Relaxed structures from a DFT study of these cases:
- O on N's site with added H near the interface of pseudomorphic Al0.25Ga0.75N on GaN(0001)
- O on N's site near the interface of pseudomorphic Al0.25Ga0.75N on GaN(0001)

They can include metastable forms and reference structures, such as a clean host or a free molecule. Learned potentials proposed many of the starting structures, and made any amorphous part.

A periodic cell (Al20Ga140HN159O, charge +2), relaxed in r2SCAN:
321
Lattice="12.7344 0 0 0 11.0283 0 0 0 25.7721" pbc="T T T"
N 3.179 1.843 0.676
N 6.362 1.845 0.718
N 9.545 1.842 0.673
N 12.729 1.845 0.723
N 1.585 4.599 0.724
N 4.771 4.598 0.72
N 7.951 4.599 0.718
N 11.139 4.598 0.722
N 3.179 7.359 0.72
N 6.362 7.357 0.672
N 9.545 7.359 0.717
N 12.729 7.357 0.675
N 1.589 10.114 0.718
N 4.769 10.113 0.718
N 7.955 10.113 0.717
N 11.135 10.113 0.717
Ga 1.593 0.926 1.332
Ga 4.766 0.926 1.334
Ga 7.957 0.925 1.332
Ga 11.13 0.926 1.331
Ga 3.18 3.675 1.334
Ga 6.362 3.68 1.345
Ga 9.542 3.674 1.331
Ga 12.728 3.681 1.346
Ga 1.582 6.443 1.333
Ga 4.777 6.441 1.332
Ga 7.948 6.441 1.332
Ga 11.14 6.443 1.329
Ga 3.179 9.197 1.344
Ga 6.362 9.189 1.333
Ga 9.544 9.195 1.344
Ga 12.729 9.192 1.331
N 1.588 0.926 3.299
N 4.767 0.927 3.297
N 7.952 0.925 3.295
N 11.132 0.926 3.297
N 3.176 3.681 3.303
N 6.358 3.681 3.304
N 9.54 3.679 3.297
N 12.726 3.683 3.317
N 1.583 6.443 3.301
N 4.772 6.44 3.295
N 7.949 6.441 3.295
N 11.134 6.443 3.294
N 3.177 9.199 3.303
N 6.36 9.194 3.296
N 9.543 9.197 3.302
N 12.727 9.199 3.293
Ga 3.18 1.842 3.924
Ga 6.36 1.842 3.921
Ga 9.539 1.842 3.921
Ga 12.726 1.833 3.908
Ga 1.591 4.607 3.91
Ga 4.77 4.604 3.92
Ga 7.948 4.604 3.919
Ga 11.123 4.608 3.904
Ga 3.183 7.362 3.914
Ga 6.36 7.36 3.925
Ga 9.539 7.36 3.918
Ga 12.723 7.365 3.914
Ga 1.585 10.114 3.92
Ga 4.771 10.117 3.922
Ga 7.95 10.116 3.921
Ga 11.134 10.114 3.918
N 3.177 1.846 5.892
N 6.359 1.844 5.887
N 9.54 1.844 5.885
N 12.726 1.839 5.895
N 1.58 4.607 5.906
N 4.765 4.603 5.889
N 7.947 4.603 5.885
N 11.124 4.607 5.89
N 3.182 7.364 5.879
N 6.358 7.358 5.888
N 9.54 7.36 5.884
N 12.718 7.37 5.877
N 1.584 10.12 5.888
N 4.769 10.118 5.888
N 7.95 10.116 5.884
N 11.133 10.119 5.884
Ga 12.711 3.68 6.386
Ga 1.592 0.923 6.508
Ga 4.773 0.923 6.513
Ga 7.947 0.921 6.512
Ga 11.122 0.921 6.505
Ga 3.184 3.679 6.499
Ga 6.358 3.68 6.508
Ga 9.528 3.677 6.5
Ga 4.769 6.442 6.51
Ga 7.949 6.442 6.51
Ga 1.581 6.472 6.476
Ga 11.13 6.453 6.501
Ga 3.179 9.202 6.509
Ga 6.361 9.196 6.512
Ga 9.539 9.199 6.508
Ga 12.723 9.207 6.509
O 12.696 3.68 8.443
N 1.567 6.475 8.437
N 1.587 0.945 8.48
N 4.765 0.928 8.481
N 7.951 0.923 8.475
N 11.132 0.939 8.47
N 3.145 3.69 8.483
N 6.351 3.677 8.477
N 9.541 3.674 8.463
N 4.763 6.435 8.478
N 7.953 6.439 8.472
N 11.143 6.439 8.466
N 3.173 9.201 8.476
N 6.36 9.193 8.473
N 9.545 9.2 8.473
N 12.726 9.212 8.473
Ga 1.587 4.671 8.99
Ga 3.187 1.847 9.106
Ga 6.363 1.837 9.111
Ga 9.531 1.839 9.113
Ga 12.721 1.766 9.128
Ga 4.768 4.603 9.097
Ga 7.941 4.606 9.098
Ga 11.043 4.647 9.121
Ga 3.183 7.366 9.102
Ga 6.362 7.358 9.108
Ga 9.534 7.368 9.108
Ga 12.717 7.383 9.107
Ga 1.587 10.114 9.113
Ga 4.774 10.11 9.103
Ga 7.949 10.113 9.11
Ga 11.129 10.114 9.11
N 1.362 4.661 10.927
N 11.089 4.611 11.047
N 3.2 1.833 11.075
N 6.368 1.834 11.074
N 9.548 1.84 11.063
N 12.731 1.851 11.058
H 2.019 3.896 11.052
N 4.824 4.607 11.066
N 7.976 4.61 11.054
N 3.181 7.336 11.061
N 6.367 7.347 11.062
N 9.548 7.359 11.062
N 12.732 7.357 11.058
N 1.59 10.125 11.07
N 4.778 10.085 11.062
N 7.954 10.11 11.066
N 11.144 10.116 11.064
Ga 1.589 0.922 11.738
Ga 4.816 0.855 11.723
Ga 7.965 0.909 11.719
Ga 11.126 0.911 11.72
Ga 6.448 3.673 11.708
Ga 9.528 3.669 11.722
Ga 12.604 3.662 11.72
Ga 7.961 6.444 11.716
Ga 1.587 6.473 11.72
Ga 4.785 6.451 11.728
Ga 11.133 6.455 11.717
Ga 3.178 9.187 11.705
Ga 6.377 9.177 11.716
Ga 9.548 9.195 11.704
Ga 12.73 9.199 11.715
Ga 3.621 3.47 11.917
N -0.001 3.674 13.635
N 6.373 3.675 13.648
N 3.183 9.184 13.645
N 9.553 9.19 13.644
N 1.625 0.938 13.678
N 4.747 0.931 13.672
N 7.993 0.936 13.671
N 11.116 0.937 13.667
N 3.22 3.624 13.731
N 9.555 3.639 13.669
N 1.567 6.437 13.656
N 7.931 6.449 13.669
N 11.175 6.448 13.664
N 4.811 6.45 13.677
N 0.002 9.15 13.666
N 6.371 9.153 13.669
Al 3.186 1.798 14.332
Ga 6.376 1.833 14.309
Al 9.553 1.835 14.287
Ga 12.732 1.833 14.308
Ga 1.586 4.593 14.294
Ga 7.97 4.599 14.308
Ga 11.138 4.6 14.308
Al -0.001 7.349 14.281
Ga 3.188 7.351 14.305
Al 6.377 7.356 14.289
Ga 9.552 7.355 14.299
Ga 1.591 10.099 14.303
Ga 4.78 10.095 14.305
Ga 7.963 10.107 14.301
Ga 11.143 10.105 14.3
Ga 4.821 4.622 14.356
N 3.187 1.828 16.197
N 9.554 1.837 16.172
N 0.003 1.873 16.248
N 1.567 4.57 16.234
N 11.178 4.576 16.247
N 0.005 7.347 16.166
N 3.185 7.384 16.247
N 6.371 7.35 16.174
N 9.555 7.386 16.245
N 1.624 10.089 16.247
N 4.747 10.087 16.249
N 7.992 10.09 16.247
N 11.115 10.089 16.245
N 6.369 1.873 16.251
N 4.816 4.579 16.276
N 7.932 4.575 16.251
Ga 1.594 0.915 16.875
Ga 4.778 0.915 16.876
Ga 7.97 0.92 16.865
Ga 11.137 0.92 16.864
Al 0.003 3.674 16.859
Ga 3.186 3.665 16.873
Al 6.378 3.671 16.873
Ga 9.555 3.665 16.866
Ga 1.587 6.433 16.863
Ga 4.787 6.446 16.877
Ga 7.957 6.437 16.866
Ga 11.152 6.437 16.863
Ga 0.001 9.178 16.862
Al 3.184 9.188 16.86
Ga 6.372 9.181 16.865
Al 9.553 9.189 16.856
N 0.003 3.676 18.741
N 3.184 9.189 18.744
N 9.552 9.19 18.741
N 1.624 0.936 18.817
N 4.745 0.936 18.819
N 7.994 0.938 18.812
N 11.111 0.938 18.811
N 3.184 3.638 18.816
N 9.553 3.638 18.813
N 6.371 3.674 18.752
N 1.56 6.449 18.809
N 4.809 6.454 18.819
N 7.928 6.452 18.813
N 11.177 6.452 18.81
N 0.001 9.15 18.81
N 6.369 9.152 18.813
Ga 0 1.845 19.426
Al 3.185 1.836 19.425
Ga 6.371 1.843 19.43
Al 9.552 1.838 19.422
Ga 1.586 4.591 19.428
Ga 4.784 4.592 19.428
Ga 7.957 4.592 19.427
Ga 11.151 4.592 19.424
Al 0.001 7.351 19.421
Ga 3.183 7.359 19.427
Al 6.37 7.353 19.425
Ga 9.553 7.36 19.423
Ga 1.597 10.103 19.426
Ga 4.77 10.103 19.427
Ga 7.967 10.105 19.424
Ga 11.138 10.105 19.423
N 3.183 1.839 21.309
N 9.55 1.839 21.307
N 0 7.353 21.306
N 6.367 7.353 21.308
N -0.001 1.878 21.378
N 6.367 1.877 21.38
N 1.558 4.577 21.378
N 4.807 4.577 21.379
N 7.926 4.577 21.378
N 11.175 4.577 21.376
N 3.182 7.391 21.378
N 9.551 7.391 21.375
N 1.623 10.091 21.378
N 4.741 10.09 21.378
N 7.991 10.092 21.376
N 11.109 10.091 21.375
Ga 1.597 0.924 21.983
Ga 4.768 0.923 21.983
Ga 7.966 0.924 21.982
Ga 11.135 0.924 21.982
Ga 3.182 3.67 21.984
Al 6.367 3.678 21.983
Ga 9.551 3.67 21.982
Al 12.733 3.678 21.984
Ga 1.584 6.438 21.984
Ga 4.781 6.439 21.983
Ga 7.952 6.439 21.982
Ga 11.148 6.438 21.981
Al 3.182 9.191 21.984
Ga 6.367 9.184 21.982
Al 9.55 9.192 21.981
Ga 12.733 9.183 21.981
N 1.623 0.943 23.938
N 4.737 0.942 23.938
N 7.991 0.942 23.937
N 11.105 0.942 23.938
N 3.18 3.639 23.939
N 9.548 3.639 23.938
N 6.364 3.679 23.875
N 12.731 3.679 23.876
N 1.554 6.456 23.939
N 4.807 6.456 23.938
N 7.921 6.456 23.937
N 11.175 6.456 23.938
N 3.18 9.193 23.875
N 6.364 9.153 23.937
N 9.548 9.193 23.873
N 12.731 9.153 23.937
Al 3.181 1.841 24.545
Ga 6.364 1.845 24.535
Al 9.547 1.841 24.544
Ga 12.731 1.845 24.536
Ga 1.585 4.596 24.537
Ga 4.776 4.596 24.535
Ga 7.952 4.596 24.534
Ga 11.143 4.596 24.536
Ga 3.181 7.36 24.535
Al 6.364 7.356 24.544
Ga 9.547 7.36 24.533
Al 12.731 7.356 24.544
Ga 1.592 10.11 24.534
Ga 4.769 10.11 24.535
Ga 7.96 10.11 24.534
Ga 11.135 10.11 24.533

A periodic cell (Al20Ga140HN159O, charge +2), relaxed in r2SCAN:
321
Lattice="12.7344 0 0 0 11.0283 0 0 0 25.7721" pbc="T T T"
N -0.001 1.842 0.721
N 3.182 1.839 0.666
N 6.363 1.84 0.708
N 9.547 1.837 0.671
N 1.587 4.594 0.721
N 4.774 4.596 0.71
N 7.952 4.595 0.715
N 11.141 4.595 0.735
N -0.001 7.355 0.672
N 3.183 7.355 0.71
N 6.364 7.353 0.664
N 9.548 7.357 0.715
N 1.593 10.11 0.711
N 4.772 10.109 0.708
N 7.957 10.108 0.708
N 11.139 10.11 0.71
Ga 1.6 0.921 1.323
Ga 4.769 0.92 1.323
Ga 7.954 0.918 1.319
Ga 11.135 0.919 1.321
Ga 0.005 3.674 1.334
Ga 3.186 3.669 1.322
Ga 6.359 3.674 1.332
Ga 9.536 3.666 1.313
Ga 1.591 6.44 1.321
Ga 4.779 6.437 1.323
Ga 7.947 6.439 1.321
Ga 11.145 6.45 1.313
Ga 0 9.192 1.32
Ga 3.184 9.191 1.335
Ga 6.363 9.184 1.322
Ga 9.546 9.197 1.332
N 1.593 0.923 3.29
N 4.771 0.919 3.287
N 7.953 0.918 3.283
N 11.139 0.918 3.29
N 3.181 3.673 3.29
N 6.36 3.673 3.293
N 9.539 3.67 3.31
N 12.727 3.68 3.338
N 1.593 6.437 3.29
N 4.776 6.434 3.288
N 7.953 6.436 3.287
N 11.142 6.445 3.311
N 0 9.195 3.286
N 3.183 9.191 3.295
N 6.363 9.187 3.286
N 9.548 9.196 3.293
Ga 11.122 4.606 3.787
Ga -0.001 1.816 3.908
Ga 3.187 1.837 3.92
Ga 6.361 1.835 3.916
Ga 9.541 1.815 3.907
Ga 1.61 4.608 3.908
Ga 4.773 4.598 3.913
Ga 7.935 4.604 3.907
Ga 0.017 7.368 3.908
Ga 3.191 7.357 3.917
Ga 6.361 7.355 3.921
Ga 9.53 7.366 3.908
Ga 1.597 10.11 3.913
Ga 4.776 10.11 3.917
Ga 7.948 10.108 3.912
Ga 11.141 10.105 3.916
N 0.006 1.814 5.891
N 3.188 1.84 5.882
N 6.364 1.837 5.878
N 9.539 1.796 5.869
N 1.614 4.604 5.89
N 4.773 4.6 5.876
N 7.937 4.599 5.871
N 6.369 7.347 5.881
N 0.031 7.381 5.87
N 3.189 7.352 5.88
N 9.537 7.367 5.872
N 1.604 10.113 5.876
N 4.777 10.107 5.878
N 7.948 10.101 5.873
N 11.144 10.107 5.88
N 11.163 4.584 6.015
Ga 0.095 3.622 6.425
Ga 1.619 0.904 6.515
Ga 4.778 0.911 6.516
Ga 7.93 0.891 6.518
Ga 11.136 0.905 6.519
Ga 9.407 3.576 6.496
Ga 3.21 3.669 6.515
Ga 6.342 3.67 6.516
Ga 1.608 6.448 6.519
Ga 4.778 6.435 6.518
Ga 7.951 6.436 6.523
Ga 11.158 6.603 6.497
Ga 0.017 9.222 6.518
Ga 3.193 9.189 6.515
Ga 6.36 9.183 6.518
Ga 9.537 9.213 6.516
H 11.006 4.667 7.025
N 1.593 0.929 8.469
N 4.775 0.917 8.471
N 7.96 0.917 8.47
N 11.144 0.93 8.47
O 0.003 3.675 8.466
N 3.177 3.67 8.47
N 6.369 3.671 8.471
N 9.565 3.671 8.451
N 1.584 6.428 8.47
N 4.774 6.43 8.472
N 7.964 6.429 8.472
N 11.154 6.424 8.453
N 0.001 9.193 8.471
N 3.183 9.19 8.472
N 6.368 9.188 8.471
N 9.554 9.191 8.47
Ga 0.004 1.754 9.146
Ga 3.196 1.831 9.125
Ga 6.366 1.831 9.121
Ga 9.543 1.826 9.127
Ga 1.669 4.636 9.146
Ga 4.784 4.598 9.122
Ga 7.947 4.599 9.121
Ga 0.008 7.363 9.127
Ga 3.195 7.359 9.121
Ga 6.366 7.353 9.117
Ga 9.54 7.36 9.121
Ga 1.599 10.103 9.123
Ga 4.78 10.108 9.119
Ga 7.953 10.106 9.122
Ga 11.141 10.102 9.122
Ga 11.072 4.636 9.19
N 0 1.844 11.061
N 3.185 1.837 11.065
N 6.368 1.834 11.067
N 9.551 1.839 11.063
N 1.587 4.593 11.061
N 4.772 4.595 11.066
N 7.966 4.594 11.064
N 11.146 4.594 11.08
N 3.182 7.347 11.066
N 6.369 7.349 11.062
N 9.556 7.347 11.064
N -0.001 7.353 11.063
N 1.589 10.113 11.067
N 4.778 10.108 11.067
N 7.958 10.109 11.068
N 11.146 10.114 11.066
Ga 1.603 0.917 11.725
Ga 4.777 0.915 11.72
Ga 7.956 0.915 11.721
Ga 11.134 0.917 11.726
Ga 0.007 3.672 11.723
Ga 3.192 3.668 11.725
Ga 6.366 3.673 11.708
Ga 9.537 3.665 11.734
Ga 1.591 6.442 11.726
Ga 4.779 6.434 11.719
Ga 7.956 6.434 11.72
Ga 11.145 6.45 11.734
Ga 0.001 9.194 11.723
Ga 3.186 9.19 11.709
Ga 6.367 9.186 11.719
Ga 9.549 9.192 11.709
N 0 3.676 13.648
N 6.367 3.676 13.645
N 3.182 9.19 13.645
N 9.552 9.189 13.645
N 1.621 0.938 13.669
N 4.744 0.937 13.669
N 7.991 0.937 13.669
N 11.113 0.938 13.669
N 3.182 3.641 13.669
N 9.552 3.64 13.673
N 1.56 6.449 13.669
N 11.174 6.45 13.673
N 4.806 6.451 13.668
N 7.929 6.45 13.668
N 0 9.154 13.669
N 6.367 9.154 13.668
Ga 0 1.836 14.303
Al 3.185 1.837 14.284
Ga 6.367 1.838 14.297
Al 9.55 1.836 14.287
Ga 1.593 4.596 14.303
Ga 4.777 4.596 14.297
Ga 7.956 4.596 14.3
Ga 11.142 4.595 14.304
Al 0.001 7.353 14.287
Ga 3.185 7.353 14.297
Al 6.367 7.352 14.282
Ga 9.548 7.354 14.3
Ga 1.593 10.108 14.298
Ga 4.775 10.108 14.296
Ga 7.959 10.108 14.297
Ga 11.142 10.107 14.299
N 3.183 1.838 16.17
N 9.551 1.838 16.172
N -0.001 1.874 16.247
N 6.367 1.874 16.245
N 1.56 4.577 16.247
N 4.806 4.577 16.244
N 7.928 4.577 16.246
N 11.173 4.577 16.248
N 0 7.352 16.172
N 3.183 7.387 16.245
N 6.367 7.351 16.169
N 9.551 7.388 16.246
N 1.622 10.092 16.245
N 4.744 10.091 16.244
N 7.99 10.091 16.245
N 11.111 10.092 16.246
Ga 1.598 0.923 16.858
Ga 4.769 0.922 16.855
Ga 7.964 0.922 16.856
Ga 11.135 0.922 16.859
Al -0.001 3.676 16.855
Ga 3.184 3.668 16.857
Al 6.366 3.676 16.852
Ga 9.55 3.668 16.859
Ga 1.585 6.437 16.858
Ga 4.782 6.437 16.855
Ga 7.952 6.437 16.857
Ga 11.149 6.438 16.859
Ga 0 9.183 16.858
Al 3.183 9.19 16.851
Ga 6.367 9.182 16.855
Al 9.55 9.191 16.852
N 6.366 3.677 18.739
N 12.733 3.676 18.742
N 3.182 9.19 18.739
N 9.55 9.19 18.74
N 1.623 0.939 18.809
N 4.741 0.938 18.808
N 7.991 0.939 18.809
N 11.109 0.938 18.811
N 3.182 3.639 18.809
N 9.55 3.638 18.81
N 1.557 6.452 18.81
N 4.807 6.452 18.808
N 7.926 6.452 18.809
N 11.175 6.452 18.811
N -0.001 9.152 18.81
N 6.366 9.152 18.807
Ga -0.001 1.845 19.416
Al 3.183 1.838 19.413
Ga 6.366 1.845 19.413
Al 9.55 1.838 19.414
Ga 1.585 4.592 19.416
Ga 4.78 4.592 19.414
Ga 7.952 4.592 19.415
Ga 11.147 4.592 19.417
Al -0.001 7.352 19.415
Ga 3.183 7.359 19.414
Al 6.366 7.353 19.412
Ga 9.55 7.359 19.415
Ga 1.597 10.106 19.414
Ga 4.769 10.106 19.412
Ga 7.963 10.106 19.413
Ga 11.136 10.106 19.415
N 3.182 1.839 21.302
N 9.55 1.839 21.304
N 6.366 7.352 21.301
N 12.733 7.352 21.305
N 6.366 1.876 21.371
N 12.733 1.877 21.375
N 1.557 4.576 21.375
N 4.806 4.576 21.371
N 7.925 4.576 21.373
N 11.174 4.577 21.376
N 3.182 7.39 21.371
N 9.55 7.39 21.374
N 1.623 10.091 21.372
N 4.741 10.091 21.369
N 7.991 10.091 21.371
N 11.109 10.091 21.373
Ga 1.597 0.923 21.971
Ga 4.767 0.923 21.969
Ga 7.963 0.923 21.97
Ga 11.135 0.923 21.972
Ga 3.182 3.669 21.971
Al 6.365 3.676 21.971
Ga 9.549 3.67 21.973
Al 12.732 3.677 21.976
Ga 1.584 6.437 21.972
Ga 4.78 6.437 21.969
Ga 7.951 6.437 21.97
Ga 11.148 6.437 21.974
Ga -0.001 9.184 21.971
Al 3.182 9.191 21.971
Ga 6.365 9.183 21.968
Al 9.549 9.191 21.972
N 1.624 0.941 23.933
N 4.738 0.94 23.929
N 7.992 0.94 23.931
N 11.107 0.94 23.935
N 3.18 3.637 23.933
N 9.55 3.638 23.938
N 6.365 3.677 23.868
N 12.731 3.678 23.876
N 1.555 6.453 23.935
N 4.808 6.454 23.929
N 7.923 6.454 23.932
N 11.175 6.453 23.939
N 3.182 9.191 23.866
N 6.365 9.151 23.928
N 9.549 9.191 23.868
N 12.733 9.15 23.933
Ga -0.001 1.842 24.525
Al 3.183 1.839 24.533
Ga 6.364 1.842 24.52
Al 9.548 1.837 24.534
Ga 1.588 4.594 24.525
Ga 4.776 4.595 24.522
Ga 7.951 4.594 24.522
Ga 11.144 4.594 24.529
Al 0 7.354 24.534
Ga 3.184 7.358 24.522
Al 6.364 7.354 24.531
Ga 9.547 7.358 24.522
Ga 1.595 10.108 24.522
Ga 4.77 10.108 24.521
Ga 7.959 10.107 24.52
Ga 11.137 10.107 24.521

A periodic cell (Al20Ga140HN159O, charge +2), relaxed in r2SCAN:
321
Lattice="12.7344 0 0 0 11.0283 0 0 0 25.7721" pbc="T T T"
N 0.003 1.845 0.723
N 3.187 1.842 0.674
N 6.37 1.845 0.718
N 9.553 1.843 0.676
N 1.593 4.598 0.722
N 4.781 4.599 0.718
N 7.961 4.598 0.72
N 11.148 4.599 0.724
N 0.003 7.357 0.675
N 3.187 7.359 0.717
N 6.37 7.357 0.672
N 9.553 7.359 0.72
N 1.597 10.113 0.717
N 4.777 10.113 0.718
N 7.963 10.113 0.718
N 11.143 10.114 0.718
Ga 1.601 0.926 1.331
Ga 4.775 0.925 1.332
Ga 7.966 0.926 1.334
Ga 11.139 0.926 1.332
Ga 0.003 3.681 1.346
Ga 3.189 3.674 1.331
Ga 6.37 3.68 1.345
Ga 9.552 3.675 1.334
Ga 1.592 6.443 1.329
Ga 4.784 6.441 1.332
Ga 7.955 6.441 1.332
Ga 11.15 6.443 1.333
Ga 0.003 9.192 1.331
Ga 3.188 9.195 1.344
Ga 6.37 9.189 1.333
Ga 9.552 9.197 1.344
N 1.6 0.926 3.297
N 4.779 0.925 3.295
N 7.965 0.927 3.297
N 11.143 0.926 3.299
N 0.006 3.683 3.317
N 3.192 3.679 3.297
N 6.373 3.681 3.304
N 9.555 3.681 3.303
N 1.598 6.443 3.294
N 4.783 6.441 3.295
N 7.96 6.44 3.295
N 11.149 6.443 3.301
N 0.004 9.199 3.294
N 3.189 9.197 3.302
N 6.372 9.194 3.296
N 9.554 9.199 3.303
Ga 0.005 1.833 3.907
Ga 3.193 1.842 3.921
Ga 6.372 1.842 3.921
Ga 9.552 1.842 3.924
Ga 1.609 4.608 3.904
Ga 4.784 4.604 3.919
Ga 7.962 4.604 3.92
Ga 11.141 4.607 3.909
Ga 0.009 7.365 3.914
Ga 3.193 7.36 3.918
Ga 6.372 7.36 3.925
Ga 9.549 7.362 3.914
Ga 1.598 10.114 3.918
Ga 4.782 10.116 3.921
Ga 7.961 10.117 3.922
Ga 11.147 10.114 3.92
N 0.007 1.839 5.895
N 3.192 1.844 5.885
N 6.373 1.844 5.887
N 9.555 1.846 5.892
N 1.609 4.607 5.89
N 4.785 4.603 5.885
N 7.967 4.603 5.889
N 11.153 4.608 5.905
N 0.015 7.37 5.877
N 3.192 7.36 5.884
N 6.374 7.358 5.888
N 9.551 7.364 5.879
N 1.599 10.119 5.884
N 4.782 10.116 5.884
N 7.963 10.118 5.888
N 11.148 10.12 5.888
Ga 0.021 3.68 6.386
Ga 1.61 0.921 6.505
Ga 4.785 0.922 6.512
Ga 7.959 0.923 6.513
Ga 11.14 0.923 6.508
Ga 3.204 3.677 6.5
Ga 6.373 3.68 6.508
Ga 9.548 3.679 6.499
Ga 4.783 6.442 6.51
Ga 7.963 6.442 6.51
Ga 1.601 6.454 6.5
Ga 11.151 6.472 6.476
Ga 0.008 9.207 6.509
Ga 3.193 9.199 6.508
Ga 6.371 9.196 6.512
Ga 9.553 9.202 6.508
O 0.036 3.68 8.443
N 11.165 6.475 8.437
N 1.599 0.939 8.47
N 4.781 0.923 8.475
N 7.967 0.928 8.481
N 11.145 0.945 8.48
N 3.191 3.674 8.463
N 6.381 3.677 8.477
N 9.587 3.69 8.482
N 1.589 6.439 8.466
N 4.779 6.439 8.472
N 7.969 6.435 8.478
N 0.006 9.212 8.473
N 3.187 9.2 8.473
N 6.372 9.193 8.473
N 9.558 9.201 8.476
Ga 11.146 4.671 8.989
Ga 0.011 1.766 9.128
Ga 3.201 1.839 9.113
Ga 6.369 1.837 9.111
Ga 9.545 1.847 9.106
Ga 1.689 4.647 9.121
Ga 4.791 4.606 9.098
Ga 7.964 4.603 9.097
Ga 0.015 7.383 9.107
Ga 3.198 7.368 9.108
Ga 6.37 7.358 9.107
Ga 9.549 7.366 9.102
Ga 1.603 10.114 9.11
Ga 4.783 10.113 9.11
Ga 7.958 10.11 9.103
Ga 11.144 10.114 9.113
N 11.37 4.662 10.926
H 10.712 3.897 11.049
N 1.643 4.611 11.047
N 3.184 1.84 11.063
N 6.364 1.834 11.074
N 9.532 1.833 11.075
N 0.001 1.851 11.058
N 4.756 4.611 11.054
N 7.908 4.606 11.066
N 6.365 7.347 11.062
N 9.551 7.336 11.061
N 0 7.357 11.058
N 3.184 7.359 11.062
N 1.588 10.116 11.064
N 4.778 10.11 11.067
N 7.954 10.085 11.062
N 11.142 10.125 11.07
Ga 1.606 0.911 11.719
Ga 4.766 0.909 11.719
Ga 7.916 0.855 11.723
Ga 11.142 0.922 11.738
Ga 0.128 3.662 11.72
Ga 3.204 3.669 11.722
Ga 6.284 3.673 11.708
Ga 4.771 6.444 11.716
Ga 1.6 6.454 11.717
Ga 7.947 6.45 11.729
Ga 11.145 6.473 11.72
Ga 0.002 9.199 11.715
Ga 3.184 9.195 11.704
Ga 6.355 9.177 11.716
Ga 9.553 9.187 11.705
Ga 9.112 3.47 11.917
N 6.359 3.675 13.648
N 12.732 3.674 13.635
N 3.178 9.19 13.644
N 9.548 9.184 13.645
N 1.616 0.937 13.667
N 4.739 0.936 13.671
N 7.985 0.931 13.672
N 11.107 0.938 13.679
N 3.177 3.639 13.669
N 9.512 3.624 13.731
N 1.556 6.448 13.664
N 4.8 6.449 13.669
N 11.165 6.437 13.656
N 7.921 6.45 13.677
N 6.361 9.153 13.669
N 12.729 9.15 13.666
Ga 0 1.833 14.308
Al 3.179 1.835 14.287
Ga 6.356 1.833 14.309
Al 9.545 1.798 14.332
Ga 1.594 4.6 14.308
Ga 4.762 4.599 14.309
Ga 11.146 4.593 14.294
Al 12.733 7.349 14.281
Ga 3.18 7.355 14.299
Al 6.355 7.356 14.289
Ga 9.544 7.351 14.305
Ga 1.589 10.105 14.3
Ga 4.769 10.107 14.301
Ga 7.952 10.095 14.305
Ga 11.141 10.099 14.303
Ga 7.911 4.622 14.356
N 3.178 1.837 16.172
N 9.545 1.828 16.197
N 12.729 1.873 16.248
N 1.554 4.575 16.247
N 11.165 4.57 16.234
N 12.727 7.347 16.166
N 3.178 7.386 16.245
N 6.362 7.35 16.174
N 9.547 7.384 16.247
N 1.617 10.09 16.245
N 4.739 10.09 16.247
N 7.985 10.087 16.249
N 11.108 10.088 16.247
N 6.363 1.873 16.252
N 4.8 4.575 16.251
N 7.916 4.579 16.276
Ga 1.595 0.92 16.864
Ga 4.761 0.92 16.865
Ga 7.954 0.915 16.876
Ga 11.137 0.915 16.875
Ga 3.176 3.665 16.866
Al 6.354 3.671 16.873
Ga 9.546 3.665 16.873
Al 12.729 3.674 16.859
Ga 1.58 6.437 16.863
Ga 4.775 6.437 16.866
Ga 7.945 6.445 16.877
Ga 11.145 6.433 16.863
Al 3.178 9.189 16.856
Ga 6.359 9.181 16.865
Al 9.547 9.188 16.86
Ga 12.731 9.178 16.862
N 12.729 3.676 18.741
N 3.179 9.19 18.741
N 9.548 9.189 18.744
N 1.621 0.938 18.811
N 4.738 0.938 18.812
N 7.987 0.936 18.819
N 11.108 0.936 18.817
N 3.178 3.638 18.813
N 9.547 3.638 18.816
N 6.361 3.674 18.752
N 11.172 6.449 18.809
N 1.555 6.451 18.81
N 4.804 6.452 18.813
N 7.923 6.454 18.819
N 6.363 9.152 18.813
N 12.731 9.15 18.81
Al 3.18 1.838 19.422
Ga 6.361 1.843 19.43
Al 9.548 1.836 19.425
Ga 12.732 1.845 19.426
Ga 1.581 4.592 19.424
Ga 4.775 4.592 19.428
Ga 7.948 4.591 19.428
Ga 11.145 4.591 19.428
Ga 3.179 7.36 19.423
Al 6.362 7.353 19.425
Ga 9.549 7.359 19.427
Al 12.731 7.351 19.421
Ga 1.594 10.105 19.423
Ga 4.765 10.105 19.424
Ga 7.961 10.103 19.427
Ga 11.134 10.103 19.426
N 3.182 1.839 21.307
N 9.55 1.839 21.309
N 6.365 7.353 21.308
N 12.732 7.353 21.306
N -0.001 1.878 21.378
N 6.365 1.876 21.38
N 1.557 4.577 21.376
N 4.806 4.578 21.378
N 7.925 4.577 21.379
N 11.174 4.577 21.378
N 3.181 7.391 21.375
N 9.55 7.391 21.378
N 1.623 10.092 21.375
N 4.741 10.091 21.376
N 7.99 10.091 21.378
N 11.108 10.091 21.378
Ga 1.597 0.924 21.982
Ga 4.766 0.923 21.983
Ga 7.964 0.924 21.983
Ga 11.135 0.924 21.983
Ga 3.181 3.67 21.982
Al 6.365 3.677 21.983
Ga 9.549 3.67 21.984
Al 12.733 3.678 21.984
Ga 1.583 6.438 21.982
Ga 4.78 6.439 21.982
Ga 7.951 6.439 21.983
Ga 11.148 6.438 21.984
Ga -0.001 9.183 21.981
Al 3.182 9.192 21.981
Ga 6.365 9.184 21.982
Al 9.55 9.191 21.984
N 1.627 0.942 23.938
N 4.741 0.942 23.937
N 7.995 0.942 23.938
N 11.109 0.942 23.938
N 3.184 3.639 23.938
N 9.552 3.639 23.939
N 0 3.679 23.876
N 6.368 3.679 23.875
N 1.557 6.456 23.938
N 4.811 6.456 23.937
N 7.925 6.456 23.938
N 11.178 6.456 23.939
N 0 9.153 23.937
N 3.184 9.193 23.873
N 6.367 9.153 23.937
N 9.551 9.193 23.875
Ga 0.001 1.845 24.536
Al 3.185 1.841 24.544
Ga 6.368 1.845 24.535
Al 9.551 1.841 24.545
Ga 1.589 4.596 24.536
Ga 4.78 4.596 24.534
Ga 7.956 4.596 24.535
Ga 11.147 4.596 24.537
Al 0.001 7.356 24.544
Ga 3.185 7.36 24.533
Al 6.368 7.356 24.544
Ga 9.551 7.36 24.535
Ga 1.597 10.11 24.533
Ga 4.772 10.11 24.534
Ga 7.963 10.11 24.535
Ga 11.139 10.11 24.534
